Relaxed structures from a DFT study of interstitial O at the threading edge (a-type) dislocation in SiC (P63mc)

They can include metastable forms and reference structures, such as a clean host or a free molecule. Learned potentials proposed many of the starting structures, and made any amorphous part.

The defect in the perfect supercell (C240OSi240, charge -2), relaxed in r2SCAN:
481
Lattice="15.3883 -15.992 0 15.3883 15.992 0 0 0 10.0766" pbc="T T T"
Si 13.855 -13.334 0
Si 16.921 -13.334 -0.001
Si 15.388 -10.638 0.023
Si 10.77 -8 0.002
Si 13.846 -7.999 0.001
Si 16.93 -7.999 0.001
Si 20.006 -8 0.002
Si 6.154 -5.337 0.002
Si 9.231 -5.334 0.002
Si 12.308 -5.334 0.002
Si 15.388 -5.337 0.002
Si 18.468 -5.334 0.002
Si 21.545 -5.334 0.002
Si 24.622 -5.337 0.002
Si 4.615 -2.673 0.001
Si 7.691 -2.669 0.002
Si 10.77 -2.669 0.002
Si 13.849 -2.671 0.002
Si 16.927 -2.671 0.002
Si 20.006 -2.669 0.002
Si 23.085 -2.669 0.002
Si 26.161 -2.673 0.001
Si 0 0.001 0
Si 3.101 -0.019 0.023
Si 6.156 -0.003 0.001
Si 9.233 -0.004 0.002
Si 12.31 -0.005 0.002
Si 15.388 -0.005 0.002
Si 18.466 -0.005 0.002
Si 21.543 -0.004 0.002
Si 24.62 -0.003 0.001
Si 27.675 -0.018 0.023
Si 7.694 2.661 0.002
Si 10.772 2.661 0.002
Si 13.849 2.661 0.002
Si 16.927 2.661 0.002
Si 20.004 2.661 0.002
Si 23.082 2.661 0.002
Si 6.154 5.325 0
Si 9.232 5.325 0.002
Si 12.31 5.326 0.002
Si 15.388 5.326 0.002
Si 18.466 5.326 0.002
Si 21.544 5.325 0.002
Si 24.622 5.325 0
Si 7.694 7.991 0.002
Si 10.772 7.99 0.002
Si 13.849 7.991 0.002
Si 16.927 7.991 0.002
Si 20.005 7.99 0.002
Si 23.082 7.991 0.002
Si 12.311 10.655 0.002
Si 15.388 10.657 0
Si 18.465 10.655 0.002
C 13.842 -13.327 1.896
C 16.934 -13.327 1.896
C 12.306 -10.66 1.884
C 18.47 -10.66 1.884
C 15.388 -10.639 1.903
C 10.77 -7.997 1.89
C 13.848 -7.993 1.892
C 16.928 -7.993 1.892
C 20.006 -7.997 1.89
C 6.157 -5.338 1.891
C 9.233 -5.334 1.891
C 12.31 -5.331 1.891
C 15.388 -5.331 1.891
C 18.466 -5.331 1.891
C 21.543 -5.334 1.891
C 24.619 -5.338 1.891
C 4.622 -2.675 1.892
C 7.696 -2.671 1.891
C 10.773 -2.668 1.891
C 13.85 -2.668 1.891
C 16.927 -2.668 1.891
C 20.003 -2.668 1.891
C 23.08 -2.671 1.891
C 26.154 -2.675 1.892
C 3.1 -0.018 1.904
C 6.162 -0.007 1.892
C 9.236 -0.005 1.891
C 12.312 -0.004 1.891
C 15.388 -0.004 1.891
C 18.464 -0.004 1.891
C 21.54 -0.005 1.891
C 24.614 -0.007 1.892
C 27.676 -0.018 1.904
C 4.623 2.661 1.884
C 7.698 2.66 1.89
C 10.774 2.66 1.891
C 13.85 2.66 1.891
C 16.926 2.66 1.891
C 20.002 2.66 1.891
C 23.078 2.66 1.89
C 26.153 2.661 1.884
C 6.157 5.327 1.89
C 9.234 5.325 1.891
C 12.311 5.325 1.891
C 15.388 5.325 1.891
C 18.465 5.325 1.891
C 21.543 5.325 1.891
C 24.619 5.327 1.89
C 7.694 7.991 1.891
C 10.771 7.989 1.891
C 13.849 7.989 1.891
C 16.927 7.989 1.891
C 20.005 7.989 1.891
C 23.082 7.991 1.891
C 12.308 10.652 1.89
C 15.388 10.653 1.89
C 18.468 10.652 1.89
C 13.846 13.315 1.884
C 16.93 13.315 1.884
C 15.388 15.978 1.897
Si 15.388 -14.22 2.528
Si 13.853 -11.547 2.517
Si 16.923 -11.547 2.517
Si 9.235 -8.891 2.522
Si 12.312 -8.89 2.521
Si 15.388 -8.883 2.535
Si 18.464 -8.89 2.521
Si 21.541 -8.891 2.522
Si 7.694 -6.225 2.522
Si 10.771 -6.224 2.522
Si 13.848 -6.224 2.523
Si 16.928 -6.224 2.523
Si 20.004 -6.224 2.522
Si 23.082 -6.225 2.522
Si 6.154 -3.559 2.523
Si 9.232 -3.558 2.522
Si 12.31 -3.558 2.522
Si 15.388 -3.559 2.522
Si 18.466 -3.558 2.522
Si 21.544 -3.558 2.522
Si 24.622 -3.559 2.523
Si 1.546 -0.894 2.518
Si 4.621 -0.896 2.535
Si 7.693 -0.892 2.523
Si 10.771 -0.893 2.522
Si 13.849 -0.893 2.522
Si 16.927 -0.893 2.522
Si 20.005 -0.893 2.522
Si 23.083 -0.892 2.523
Si 26.155 -0.896 2.535
Si 29.23 -0.894 2.518
Si 3.081 1.765 2.518
Si 6.153 1.771 2.521
Si 9.232 1.772 2.522
Si 12.31 1.772 2.522
Si 15.388 1.772 2.522
Si 18.466 1.772 2.522
Si 21.544 1.772 2.522
Si 24.623 1.771 2.521
Si 27.695 1.765 2.518
Si 4.611 4.435 2.52
Si 7.691 4.436 2.522
Si 10.77 4.437 2.522
Si 13.849 4.438 2.522
Si 16.927 4.438 2.522
Si 20.006 4.437 2.522
Si 23.085 4.436 2.522
Si 26.165 4.435 2.52
Si 9.231 7.102 2.522
Si 12.31 7.103 2.522
Si 15.388 7.104 2.522
Si 18.466 7.103 2.522
Si 21.545 7.102 2.522
Si 10.771 9.768 2.522
Si 13.849 9.77 2.522
Si 16.927 9.77 2.522
Si 20.005 9.768 2.522
Si 12.31 12.435 2.521
Si 15.388 12.439 2.52
Si 18.466 12.435 2.521
C 15.388 -14.22 4.421
C 13.847 -11.534 4.396
C 16.929 -11.534 4.396
C 9.233 -8.888 4.416
C 12.308 -8.881 4.415
C 15.388 -8.878 4.424
C 18.468 -8.881 4.415
C 21.543 -8.888 4.416
C 7.696 -6.225 4.417
C 10.771 -6.22 4.416
C 13.848 -6.218 4.418
C 16.927 -6.218 4.418
C 20.005 -6.219 4.416
C 23.08 -6.225 4.417
C 6.159 -3.562 4.418
C 9.235 -3.557 4.417
C 12.311 -3.555 4.417
C 15.388 -3.555 4.417
C 18.465 -3.555 4.417
C 21.541 -3.557 4.417
C 24.617 -3.562 4.418
C 1.555 -0.906 4.397
C 4.626 -0.899 4.424
C 7.699 -0.894 4.418
C 10.774 -0.892 4.417
C 13.85 -0.892 4.417
C 16.926 -0.892 4.417
C 20.002 -0.892 4.417
C 23.077 -0.894 4.418
C 26.15 -0.899 4.424
C 29.221 -0.905 4.397
C 3.096 1.764 4.397
C 6.163 1.77 4.415
C 9.237 1.772 4.416
C 12.312 1.772 4.416
C 15.388 1.773 4.416
C 18.464 1.772 4.416
C 21.539 1.772 4.416
C 24.613 1.77 4.415
C 27.68 1.764 4.396
C 4.617 4.438 4.415
C 7.695 4.437 4.416
C 10.773 4.437 4.416
C 13.85 4.437 4.416
C 16.927 4.437 4.417
C 20.003 4.437 4.416
C 23.081 4.437 4.416
C 26.159 4.438 4.415
C 9.232 7.101 4.416
C 12.31 7.101 4.416
C 15.388 7.101 4.417
C 18.466 7.101 4.416
C 21.544 7.101 4.416
C 10.768 9.764 4.416
C 13.848 9.765 4.416
C 16.928 9.765 4.416
C 20.008 9.764 4.416
C 12.305 12.427 4.415
C 15.388 12.431 4.416
C 18.471 12.427 4.415
Si 13.825 -13.317 5.022
Si 16.951 -13.317 5.022
Si 12.316 -10.664 5.042
Si 18.46 -10.664 5.042
Si 7.697 -8.002 5.04
Si 10.774 -7.999 5.04
Si 13.851 -8 5.045
Si 16.925 -8 5.045
Si 20.002 -7.999 5.04
Si 6.157 -5.335 5.041
Si 9.234 -5.334 5.04
Si 12.311 -5.335 5.041
Si 15.388 -5.335 5.041
Si 18.465 -5.335 5.041
Si 21.542 -5.334 5.04
Si 24.619 -5.336 5.041
Si 4.617 -2.669 5.046
Si 7.694 -2.669 5.041
Si 10.772 -2.669 5.04
Si 13.849 -2.67 5.04
Si 16.927 -2.67 5.04
Si 20.004 -2.669 5.04
Si 23.082 -2.669 5.041
Si 26.159 -2.669 5.046
Si 6.154 -0.006 5.046
Si 9.232 -0.005 5.041
Si 12.31 -0.005 5.04
Si 15.388 -0.005 5.04
Si 18.465 -0.005 5.04
Si 21.544 -0.005 5.041
Si 24.622 -0.006 5.046
Si 4.615 2.655 5.042
Si 7.693 2.658 5.04
Si 10.771 2.66 5.04
Si 13.849 2.661 5.04
Si 16.927 2.661 5.04
Si 20.004 2.66 5.04
Si 23.083 2.658 5.04
Si 26.161 2.655 5.042
Si 6.15 5.324 5.041
Si 9.23 5.324 5.04
Si 12.309 5.326 5.04
Si 15.388 5.327 5.04
Si 18.467 5.326 5.04
Si 21.546 5.325 5.04
Si 24.626 5.324 5.041
Si 7.691 7.99 5.04
Si 10.769 7.99 5.04
Si 13.849 7.993 5.04
Si 16.928 7.993 5.04
Si 20.007 7.99 5.04
Si 12.308 10.657 5.04
Si 15.388 10.661 5.041
Si 18.468 10.657 5.04
Si 13.845 13.325 5.042
Si 16.931 13.325 5.042
Si 15.388 15.958 5.022
Si 15.388 -10.671 5.056
Si 3.073 -0.003 5.057
Si 27.703 -0.003 5.057
C 13.713 -13.253 6.833
C 17.063 -13.253 6.833
C 15.388 15.83 6.833
C 15.388 -10.676 6.934
C 12.29 -10.634 6.928
C 18.486 -10.633 6.928
C 10.764 -7.987 6.929
C 13.846 -7.995 6.932
C 16.93 -7.995 6.932
C 20.012 -7.987 6.929
C 6.156 -5.338 6.93
C 9.231 -5.331 6.929
C 12.309 -5.331 6.93
C 15.388 -5.331 6.93
C 18.467 -5.331 6.93
C 21.545 -5.331 6.929
C 24.619 -5.338 6.93
C 4.619 -2.675 6.932
C 7.696 -2.67 6.93
C 10.772 -2.668 6.929
C 13.85 -2.668 6.929
C 16.927 -2.668 6.929
C 20.004 -2.668 6.929
C 23.081 -2.669 6.93
C 26.157 -2.675 6.932
C 3.068 0 6.934
C 6.161 -0.004 6.932
C 9.237 -0.004 6.93
C 12.312 -0.004 6.929
C 15.388 -0.004 6.929
C 18.464 -0.004 6.929
C 21.539 -0.004 6.93
C 24.616 -0.004 6.932
C 27.708 0 6.934
C 4.654 2.662 6.928
C 7.709 2.661 6.928
C 10.778 2.66 6.929
C 13.851 2.66 6.929
C 16.925 2.66 6.929
C 19.998 2.66 6.929
C 23.067 2.661 6.928
C 26.122 2.662 6.928
C 6.162 5.33 6.929
C 9.236 5.325 6.929
C 12.312 5.324 6.929
C 15.388 5.324 6.929
C 18.465 5.324 6.929
C 21.54 5.325 6.929
C 24.614 5.33 6.929
C 7.696 7.993 6.929
C 10.77 7.986 6.929
C 13.849 7.986 6.929
C 16.928 7.986 6.929
C 20.006 7.986 6.929
C 23.08 7.993 6.929
C 12.303 10.642 6.929
C 15.388 10.647 6.929
C 18.473 10.642 6.929
C 13.832 13.288 6.928
C 16.945 13.288 6.928
Si 12.275 -12.422 7.534
Si 18.502 -12.422 7.534
Si 15.388 14.168 7.534
Si 15.388 -12.566 7.575
Si 10.768 -9.765 7.558
Si 13.862 -9.791 7.557
Si 16.914 -9.791 7.557
Si 20.008 -9.765 7.558
Si 9.231 -7.107 7.56
Si 12.311 -7.113 7.56
Si 15.388 -7.115 7.559
Si 18.465 -7.113 7.56
Si 21.545 -7.107 7.56
Si 4.616 -4.446 7.56
Si 7.692 -4.444 7.56
Si 10.771 -4.446 7.56
Si 13.849 -4.448 7.56
Si 16.927 -4.448 7.56
Si 20.005 -4.446 7.56
Si 23.084 -4.444 7.56
Si 26.16 -4.446 7.56
Si 3.071 -1.764 7.557
Si 6.151 -1.779 7.559
Si 9.231 -1.781 7.56
Si 12.31 -1.782 7.56
Si 15.388 -1.782 7.56
Si 18.466 -1.782 7.56
Si 21.545 -1.781 7.56
Si 24.625 -1.779 7.559
Si 27.705 -1.764 7.557
Si 1.432 0.945 7.575
Si 4.597 0.88 7.557
Si 7.692 0.883 7.56
Si 10.772 0.883 7.56
Si 13.849 0.883 7.56
Si 16.927 0.883 7.56
Si 20.004 0.883 7.56
Si 23.084 0.883 7.56
Si 26.179 0.88 7.557
Si 29.345 0.946 7.575
Si 6.167 3.547 7.559
Si 9.237 3.548 7.56
Si 12.312 3.548 7.56
Si 15.388 3.549 7.56
Si 18.464 3.548 7.56
Si 21.539 3.548 7.56
Si 24.609 3.547 7.558
Si 7.694 6.214 7.559
Si 10.77 6.213 7.56
Si 13.849 6.214 7.56
Si 16.927 6.214 7.56
Si 20.006 6.213 7.56
Si 23.082 6.214 7.559
Si 9.232 8.88 7.56
Si 12.307 8.875 7.56
Si 15.388 8.879 7.559
Si 18.469 8.875 7.56
Si 21.544 8.88 7.56
Si 13.841 11.535 7.559
Si 16.935 11.535 7.559
O 15.388 -14.22 8.04
C 12.299 -12.436 9.443
C 18.477 -12.436 9.443
C 15.388 14.197 9.443
C 15.388 -12.369 9.51
C 10.765 -9.77 9.453
C 13.843 -9.762 9.456
C 16.933 -9.762 9.456
C 20.012 -9.77 9.453
C 9.229 -7.109 9.455
C 12.306 -7.104 9.456
C 15.388 -7.107 9.455
C 18.47 -7.105 9.456
C 21.547 -7.109 9.455
C 4.619 -4.454 9.456
C 26.157 -4.454 9.456
C 7.694 -4.447 9.455
C 10.77 -4.444 9.455
C 13.849 -4.444 9.455
C 16.927 -4.444 9.455
C 20.006 -4.444 9.455
C 23.082 -4.447 9.455
C 3.087 -1.795 9.456
C 6.159 -1.783 9.455
C 9.234 -1.781 9.455
C 12.311 -1.78 9.455
C 15.388 -1.78 9.455
C 18.465 -1.78 9.455
C 21.542 -1.781 9.455
C 24.617 -1.783 9.455
C 27.689 -1.795 9.456
C 1.602 0.847 9.51
C 29.174 0.847 9.51
C 4.632 0.882 9.456
C 7.702 0.884 9.456
C 10.775 0.884 9.455
C 13.85 0.884 9.455
C 16.926 0.884 9.455
C 20.001 0.884 9.455
C 23.074 0.884 9.456
C 26.144 0.882 9.456
C 9.238 3.549 9.455
C 12.313 3.548 9.455
C 15.388 3.548 9.455
C 18.463 3.548 9.455
C 21.538 3.549 9.455
C 6.165 3.551 9.453
C 24.611 3.551 9.453
C 7.698 6.215 9.454
C 10.773 6.212 9.455
C 13.85 6.212 9.455
C 16.926 6.212 9.455
C 20.003 6.212 9.455
C 23.078 6.215 9.454
C 9.233 8.877 9.455
C 12.31 8.874 9.455
C 15.388 8.874 9.454
C 18.466 8.874 9.455
C 21.543 8.877 9.455
C 13.847 11.535 9.453
C 16.929 11.535 9.453
Si 12.311 -10.668 10.07
Si 18.465 -10.668 10.07
Si 4.613 2.661 10.07
Si 26.163 2.661 10.07
Si 13.851 13.324 10.07
Si 16.925 13.324 10.07

The defect in the perfect supercell (C240OSi240, charge -1, net moment 1 μB), relaxed in r2SCAN:
481
Lattice="15.3883 -15.992 0 15.3883 15.992 0 0 0 10.0766" pbc="T T T"
Si 13.847 -13.323 0.014
Si 16.93 -13.321 0.008
Si 12.309 -10.659 0.003
Si 15.388 -10.661 0.002
Si 18.468 -10.658 -0.001
Si 13.848 -7.995 0
Si 16.927 -7.995 -0.001
Si 20.006 -7.994 -0.001
Si 18.466 -5.33 -0.001
Si 21.545 -5.329 0
Si 24.623 -5.329 0.002
Si 20.004 -2.665 0
Si 23.082 -2.665 0.004
Si 26.158 -2.664 0.014
Si 21.544 0 0.001
Si 24.62 0.001 0.005
Si 27.692 0.005 0.014
Si 23.082 2.666 0.001
Si 26.159 2.668 0.005
Si 24.62 5.333 0
Si 12.309 10.657 0.008
C 13.851 -13.322 1.9
C 16.929 -13.32 1.893
C 12.31 -10.658 1.892
C 15.388 -10.657 1.891
C 18.467 -10.656 1.888
C 7.693 -7.995 1.885
C 10.771 -7.994 1.888
C 13.848 -7.993 1.888
C 16.927 -7.993 1.888
C 20.005 -7.993 1.888
C 6.154 -5.33 1.881
C 9.232 -5.329 1.884
C 12.31 -5.329 1.886
C 15.387 -5.329 1.887
C 18.465 -5.329 1.888
C 21.543 -5.33 1.889
C 24.62 -5.331 1.89
C 4.62 -2.663 1.878
C 7.696 -2.664 1.882
C 10.772 -2.665 1.884
C 13.849 -2.665 1.886
C 16.927 -2.665 1.887
C 20.004 -2.666 1.889
C 23.081 -2.666 1.892
C 26.159 -2.668 1.901
C 0.005 0.005 1.879
C 3.104 0.015 1.855
C 6.164 0.004 1.878
C 9.237 0.001 1.882
C 12.312 -0.001 1.884
C 15.389 -0.002 1.886
C 18.466 -0.001 1.887
C 21.544 -0.001 1.89
C 24.621 0 1.894
C 27.696 0.003 1.896
C 4.624 2.673 1.881
C 7.698 2.668 1.883
C 10.773 2.664 1.884
C 13.85 2.662 1.884
C 16.928 2.662 1.885
C 20.006 2.663 1.887
C 23.083 2.665 1.89
C 26.161 2.667 1.894
C 6.158 5.335 1.885
C 9.234 5.331 1.885
C 12.31 5.326 1.884
C 15.389 5.324 1.883
C 18.467 5.325 1.884
C 21.544 5.329 1.886
C 24.621 5.332 1.889
C 7.694 7.998 1.887
C 10.771 7.994 1.887
C 13.848 7.986 1.881
C 16.928 7.986 1.878
C 20.005 7.993 1.883
C 15.389 10.632 1.855
C 12.308 10.657 1.893
C 18.466 10.657 1.878
C 13.849 13.321 1.879
C 16.932 13.325 1.863
Si 15.392 -14.221 2.539
Si 13.851 -11.55 2.527
Si 16.928 -11.549 2.524
Si 9.232 -8.884 2.518
Si 12.31 -8.883 2.52
Si 15.388 -8.884 2.52
Si 18.466 -8.882 2.519
Si 21.545 -8.882 2.518
Si 7.691 -6.217 2.515
Si 10.77 -6.218 2.517
Si 13.848 -6.218 2.518
Si 16.927 -6.218 2.519
Si 20.005 -6.217 2.519
Si 23.084 -6.218 2.52
Si 6.153 -3.551 2.513
Si 9.232 -3.553 2.514
Si 12.31 -3.553 2.516
Si 15.388 -3.554 2.518
Si 18.466 -3.553 2.519
Si 21.545 -3.553 2.521
Si 24.624 -3.554 2.527
Si 1.564 -0.872 2.48
Si 4.622 -0.883 2.507
Si 7.696 -0.886 2.512
Si 10.773 -0.888 2.515
Si 13.85 -0.889 2.516
Si 16.928 -0.889 2.518
Si 20.006 -0.889 2.52
Si 23.085 -0.889 2.523
Si 26.165 -0.89 2.531
Si 29.247 -0.893 2.517
Si 3.083 1.782 2.513
Si 6.157 1.78 2.513
Si 9.234 1.777 2.514
Si 12.311 1.776 2.515
Si 15.389 1.775 2.516
Si 18.467 1.775 2.518
Si 21.546 1.775 2.52
Si 24.624 1.776 2.524
Si 27.703 1.775 2.531
Si 4.619 4.447 2.516
Si 7.695 4.444 2.516
Si 10.771 4.441 2.515
Si 13.849 4.44 2.515
Si 16.928 4.439 2.515
Si 20.006 4.44 2.517
Si 23.083 4.442 2.52
Si 26.161 4.442 2.523
Si 9.233 7.108 2.518
Si 12.309 7.104 2.515
Si 15.388 7.103 2.513
Si 18.466 7.103 2.513
Si 21.543 7.107 2.516
Si 10.773 9.773 2.523
Si 13.849 9.765 2.513
Si 16.926 9.765 2.507
Si 20.002 9.773 2.513
Si 12.32 12.439 2.539
Si 15.388 12.409 2.48
Si 18.463 12.44 2.511
C 1.633 -0.838 4.319
C 15.393 12.331 4.319
C 15.394 -14.224 4.428
C 13.85 -11.546 4.42
C 16.929 -11.542 4.416
C 9.232 -8.883 4.413
C 12.31 -8.881 4.415
C 15.388 -8.88 4.415
C 18.466 -8.879 4.413
C 21.544 -8.88 4.412
C 7.694 -6.218 4.41
C 10.771 -6.217 4.412
C 13.849 -6.217 4.413
C 16.926 -6.216 4.413
C 20.004 -6.216 4.414
C 23.081 -6.218 4.415
C 6.159 -3.553 4.407
C 9.235 -3.553 4.409
C 12.311 -3.553 4.411
C 15.388 -3.553 4.412
C 18.465 -3.553 4.413
C 21.542 -3.553 4.415
C 24.62 -3.555 4.42
C 4.641 -0.883 4.402
C 7.704 -0.887 4.406
C 10.775 -0.889 4.409
C 13.851 -0.889 4.411
C 16.927 -0.889 4.412
C 20.004 -0.889 4.414
C 23.081 -0.889 4.418
C 26.157 -0.889 4.424
C 29.209 -0.871 4.391
C 3.093 1.798 4.407
C 6.161 1.782 4.408
C 9.235 1.777 4.409
C 12.311 1.775 4.41
C 15.389 1.775 4.411
C 18.467 1.775 4.412
C 21.545 1.775 4.415
C 24.622 1.777 4.419
C 27.698 1.782 4.424
C 7.695 4.444 4.41
C 10.77 4.438 4.41
C 13.849 4.438 4.41
C 16.928 4.437 4.41
C 20.007 4.438 4.411
C 23.083 4.442 4.414
C 26.16 4.446 4.417
C 4.621 4.454 4.41
C 9.23 7.106 4.412
C 12.305 7.097 4.409
C 15.387 7.098 4.408
C 18.47 7.097 4.407
C 21.545 7.105 4.41
C 13.84 9.749 4.407
C 16.935 9.748 4.403
C 10.768 9.768 4.416
C 20.006 9.769 4.407
C 12.323 12.438 4.428
C 18.469 12.436 4.398
Si 13.861 -13.334 5.044
Si 16.925 -13.329 5.037
Si 12.312 -10.66 5.04
Si 15.389 -10.66 5.04
Si 18.466 -10.657 5.037
Si 7.693 -7.995 5.034
Si 10.771 -7.994 5.037
Si 13.849 -7.994 5.038
Si 16.927 -7.994 5.037
Si 20.005 -7.993 5.037
Si 6.152 -5.329 5.03
Si 9.231 -5.329 5.034
Si 12.309 -5.33 5.035
Si 15.387 -5.33 5.037
Si 18.465 -5.329 5.037
Si 21.544 -5.329 5.038
Si 24.622 -5.33 5.04
Si 4.609 -2.663 5.021
Si 7.694 -2.664 5.03
Si 10.771 -2.665 5.033
Si 13.849 -2.665 5.035
Si 16.927 -2.665 5.037
Si 20.005 -2.665 5.038
Si 23.084 -2.666 5.041
Si 26.174 -2.671 5.044
Si 3.101 0.015 5.008
Si 6.165 0.002 5.028
Si 9.236 0 5.032
Si 12.312 -0.001 5.034
Si 15.389 -0.001 5.035
Si 18.467 -0.001 5.037
Si 21.545 -0.001 5.039
Si 24.623 -0.002 5.044
Si 27.701 0 5.049
Si 4.621 2.677 5.031
Si 7.695 2.667 5.032
Si 10.771 2.664 5.034
Si 13.85 2.663 5.034
Si 16.928 2.663 5.035
Si 20.007 2.663 5.037
Si 23.085 2.664 5.039
Si 26.163 2.667 5.044
Si 6.157 5.336 5.035
Si 9.232 5.331 5.035
Si 12.308 5.326 5.034
Si 15.388 5.327 5.032
Si 18.468 5.326 5.033
Si 21.545 5.33 5.035
Si 24.622 5.332 5.039
Si 7.694 7.998 5.037
Si 10.77 7.994 5.036
Si 13.843 7.986 5.031
Si 16.931 7.986 5.029
Si 20.004 7.995 5.031
Si 15.388 10.633 5.008
Si 12.314 10.665 5.037
Si 18.461 10.667 5.021
Si 16.88 13.354 4.995
Si 13.929 13.325 5.092
Si 15.43 15.925 5.092
O 15.494 14.154 5.778
C 13.834 -13.296 6.934
C 16.938 -13.299 6.928
C 15.388 -10.652 6.929
C 12.304 -10.648 6.929
C 18.471 -10.648 6.926
C 7.692 -7.994 6.923
C 10.768 -7.99 6.926
C 13.848 -7.991 6.927
C 16.927 -7.991 6.926
C 20.006 -7.991 6.926
C 6.152 -5.328 6.92
C 9.23 -5.328 6.923
C 12.309 -5.328 6.924
C 15.387 -5.328 6.925
C 18.465 -5.329 6.926
C 21.541 -5.329 6.927
C 24.615 -5.333 6.929
C 4.626 -2.66 6.914
C 7.698 -2.664 6.919
C 10.772 -2.665 6.922
C 13.849 -2.665 6.924
C 16.925 -2.665 6.925
C 20 -2.665 6.927
C 23.07 -2.665 6.93
C 26.128 -2.666 6.934
C 3.075 0.021 6.912
C 6.161 0.005 6.917
C 9.236 0.001 6.921
C 12.312 -0.001 6.923
C 15.388 -0.001 6.924
C 18.465 -0.001 6.926
C 21.541 0 6.928
C 24.615 0.002 6.932
C 27.695 0.003 6.942
C 4.622 2.678 6.92
C 7.697 2.668 6.921
C 10.773 2.663 6.922
C 13.85 2.662 6.923
C 16.927 2.662 6.923
C 20.004 2.664 6.925
C 23.08 2.667 6.928
C 26.155 2.671 6.932
C 6.158 5.336 6.924
C 9.232 5.328 6.923
C 12.309 5.325 6.923
C 15.387 5.325 6.921
C 18.466 5.326 6.922
C 21.543 5.33 6.925
C 24.619 5.334 6.928
C 7.693 7.997 6.926
C 10.765 7.986 6.925
C 13.843 7.984 6.92
C 16.926 7.988 6.917
C 20.005 7.991 6.92
C 12.294 10.638 6.928
C 18.466 10.65 6.914
C 15.37 10.653 6.912
C 15.376 -15.865 7.018
C 13.734 13.275 7.018
C 17.029 13.268 6.984
Si 4.608 -4.437 7.548
Si 6.159 -1.772 7.548
Si 4.619 0.9 7.543
Si 15.381 8.877 7.543
Si 18.464 8.878 7.548
Si 15.326 14.252 7.524
Si 12.305 -12.424 7.562
Si 15.387 -12.431 7.56
Si 18.47 -12.425 7.555
Si 10.768 -9.767 7.558
Si 13.848 -9.769 7.559
Si 16.927 -9.769 7.558
Si 20.007 -9.767 7.556
Si 9.229 -7.104 7.555
Si 12.309 -7.105 7.556
Si 15.387 -7.106 7.557
Si 18.466 -7.105 7.557
Si 21.544 -7.105 7.557
Si 7.69 -4.44 7.551
Si 10.769 -4.441 7.554
Si 13.848 -4.442 7.556
Si 16.926 -4.442 7.557
Si 20.004 -4.441 7.558
Si 23.081 -4.442 7.559
Si 26.156 -4.443 7.56
Si 9.233 -1.776 7.552
Si 12.31 -1.777 7.554
Si 15.387 -1.777 7.556
Si 18.464 -1.777 7.557
Si 21.539 -1.777 7.559
Si 24.608 -1.778 7.562
Si 27.657 -1.785 7.587
Si 3.105 -1.744 7.557
Si 1.536 0.926 7.579
Si 7.696 0.891 7.551
Si 10.772 0.888 7.553
Si 13.85 0.887 7.554
Si 16.927 0.887 7.555
Si 20.005 0.888 7.557
Si 23.082 0.889 7.561
Si 26.16 0.89 7.563
Si 29.224 0.93 7.586
Si 6.158 3.559 7.553
Si 9.233 3.553 7.553
Si 12.31 3.551 7.554
Si 15.388 3.551 7.554
Si 18.466 3.552 7.555
Si 21.543 3.553 7.557
Si 24.62 3.556 7.56
Si 7.695 6.221 7.555
Si 10.77 6.215 7.555
Si 13.848 6.214 7.553
Si 16.926 6.215 7.552
Si 20.004 6.217 7.554
Si 23.081 6.221 7.556
Si 9.232 8.884 7.557
Si 12.303 8.875 7.554
Si 21.54 8.887 7.552
Si 13.817 11.534 7.579
Si 16.913 11.51 7.557
C 9.23 -7.105 9.45
C 4.612 -4.44 9.443
C 7.692 -4.44 9.446
C 10.77 -4.441 9.449
C 3.084 -1.763 9.445
C 6.158 -1.773 9.443
C 9.234 -1.776 9.447
C 12.311 -1.777 9.449
C 4.629 0.9 9.435
C 7.7 0.892 9.445
C 10.774 0.888 9.448
C 13.85 0.886 9.449
C 12.311 3.55 9.448
C 15.389 3.549 9.448
C 6.161 3.56 9.447
C 9.236 3.554 9.448
C 18.466 3.55 9.449
C 7.697 6.222 9.45
C 10.772 6.216 9.45
C 13.848 6.211 9.447
C 16.927 6.211 9.446
C 20.004 6.217 9.448
C 15.386 8.868 9.435
C 18.464 8.88 9.443
C 21.541 8.886 9.447
C 16.92 11.538 9.445
C 15.382 14.22 9.45
C 12.307 -12.431 9.458
C 15.388 -12.435 9.457
C 18.47 -12.43 9.451
C 10.769 -9.769 9.454
C 13.848 -9.77 9.454
C 16.927 -9.769 9.453
C 20.007 -9.768 9.451
C 12.309 -7.106 9.451
C 15.387 -7.106 9.452
C 18.466 -7.106 9.452
C 21.544 -7.106 9.452
C 13.848 -4.442 9.45
C 16.926 -4.442 9.451
C 20.004 -4.442 9.453
C 23.081 -4.442 9.454
C 26.159 -4.442 9.457
C 15.388 -1.778 9.45
C 18.464 -1.778 9.452
C 21.541 -1.777 9.454
C 24.615 -1.776 9.459
C 27.681 -1.768 9.475
C 1.552 0.903 9.466
C 16.927 0.886 9.45
C 20.003 0.887 9.452
C 23.079 0.889 9.456
C 26.152 0.894 9.458
C 29.222 0.901 9.475
C 21.542 3.553 9.452
C 24.618 3.557 9.455
C 23.08 6.221 9.451
C 9.233 8.884 9.452
C 12.308 8.878 9.451
C 13.845 11.532 9.466
Si 15.388 -15.988 10.071
Si 7.691 -7.994 10.073
Si 10.769 -7.994 10.075
Si 6.15 -5.328 10.069
Si 9.229 -5.329 10.072
Si 12.309 -5.33 10.074
Si 15.387 -5.33 10.075
Si 4.614 -2.66 10.068
Si 7.692 -2.663 10.07
Si 10.771 -2.665 10.072
Si 13.849 -2.666 10.074
Si 16.927 -2.666 10.075
Si 3.091 0.016 10.064
Si 6.158 0.005 10.066
Si 9.234 0.001 10.07
Si 12.311 -0.001 10.072
Si 15.389 -0.001 10.073
Si 18.466 -0.001 10.075
Si 4.621 2.671 10.069
Si 7.696 2.668 10.071
Si 10.773 2.664 10.072
Si 13.85 2.663 10.072
Si 16.928 2.663 10.073
Si 20.005 2.664 10.075
Si 6.158 5.334 10.073
Si 9.234 5.331 10.073
Si 12.31 5.327 10.072
Si 15.388 5.327 10.071
Si 18.466 5.328 10.072
Si 21.543 5.331 10.074
Si 7.696 7.998 10.075
Si 10.772 7.994 10.075
Si 13.848 7.99 10.069
Si 16.925 7.99 10.066
Si 20.002 7.996 10.071
Si 15.383 10.643 10.064
Si 18.461 10.66 10.068
Si 13.847 13.326 10.071
Si 16.92 13.332 10.056
